{"formula": "Mg3Cd2ZnTe6", "sg": "P-4m2", "xc": "DFT-PBEsol", "elastic Debye temperature [K]": 177.0}